Crystal	Symmetry	Theory	Remark	Pugh ratio (K/G)	Longitudinal speed of sound [km s⁻¹]	Shear-wave speed c_s [km s⁻¹]	v_m [km s⁻¹]	Debye characteristic temperature [K]	κ_ph,min [W/(m·K)]
CoGa2GeO6	C2/c	r2SCAN+U	-	2.40	7.09	3.67	4.10	557	1.7
Sr6AgZn	I4/mmm	r²SCAN	metallic, and in good metals electrons carry most of the heat	1.62	3.05	1.77	1.97	168	0.30